compound	case	method	remark	C_Q (e²qQ/h) of ⁶⁷Zn [MHz]	asymmetry η_Q of the quadrupole coupling tensor
amorphous InGaZnO4 (cooled at 270 K/ps)	Zn atom (bonded to 5 O; 2.54 Å from the defect) at interstitial H (charge -1; as a hydroxyl; nearest metals Ga at 2.3 Å, Ga at 2.3 Å, Zn at 2.4 Å, Zn at 2.5 Å and In at 3.2 Å)	DFT-r2SCAN	such values missed their lab check; a learned potential made the glass; metals trap two of the electrons, and in HSE06 such forms are almost never as stable as charge +1; includes a lasting rearrangement of the glass; the sign means little, as η is near 1	30.0	0.99